{"compound": "Sc4C2S", "space_group": "Cmcm, orthorhombic", "method": "r²SCAN", "largest local moment [μ_B]": 0.15, "saturation magnetic polarisation Js [T]": 0.00, "magnitude of the spin polarisation of the Fermi-level density of states [%]": 0.00, "min(E_non-FM) − EFM [meV per magnetic atom]": -8}
{"compound": "chalcopyrite BeSnAs2", "space_group": "I-42d", "method": "r2SCAN with the gap of HSE06, with independent particles", "maximum refractive index over all polarization directions at a wavelength of 1550 nm": 3.42}
{"compound": "Pb5V3O12", "space_group": "P63/m, hexagonal", "method": "r²SCAN", "density [g/cm3]": 7.03, "energy above the lowest-energy combination of other phases [meV/atom]": 22, "cohesive energy [eV per atom]": 5.11}
{"compound": "ZrI2", "space_group": "R3m, rhombohedral", "method": "HSE06+D3", "calculated bandgap energy [eV]": 0.9, "experiment": "ZrI2 (α (β-MoTe2 type), P21/m): band gap = 0.1 eV (approximate, electrical)"}